Computed values

At the PBEsol on HSE06 geometries level, Nb on Hf's site next to interstitial F in monoclinic HfO2 in P21/c (charge -2, spin 1, about C1 symmetry, nucleus: Hf with 7 O at 2.07 to 2.23 Å, 3.47 Å from the atom with the most spin) shows a Voronoi spin population of the atom of 0.011 electrons.